6R-CaSi2 (11-20) surface, 5.8 Å film by r2SCAN => work function 3.69 eV
FeCoB2 (010) surface (Pmc21), 7.8 Å film by PBEsol => work function 4.77 eV
RuAl (001) surface (P213), 4.8 Å film by LDA => work function 4.55 eV
CoNiSi4 (101) surface (P4/mmm), 12.3 Å film by revPBE => work function 4.78 eV
ZrFePdSi2 (100) surface (I-4m2), 7.7 Å film by PBEsol (remark: doubtful) => work function 4.42 eV
Ta3Ge2Si4, (001)-oriented film, about 13 Å thick ({0001} on the underlying hexagonal axes) by PBEsol => work function 4.27 eV
PtNiSi2 (100) surface (Pmn21), 3.5 Å film by LDA => work function 5.09 eV
Sr2VO4, (001) film, about 13 Å thick, with Pb for the outermost Sr by PBEsol => work function 2.81 eV